CaY3 (space group P-6m2); DFT-r2SCAN; universal elastic anisotropy index 0.34
CrMn2Ni9 (space group P4/mmm); r²SCAN + SOC; MAE/V 0.022 MJ/m³; MAE 0.0017 meV per magnetic atom
CdZnO2 (space group Pmn21, #31); GW (G₀W₀@r²SCAN); calculated smallest valence-to-conduction band separation at the same k-point 1.56 eV; calculated E_gap with SO coupling 1.54 eV; calculated smallest same-k valence-to-conduction gap with SOC 1.54 eV
amorphous Ti0.7Zr0.3O2 on GaN; DFT-r2SCAN (remark: a learned potential made the glass); volumetric mass density of the gate dielectric 3.788 g/cc; optical dielectric constant of the insulator 4.519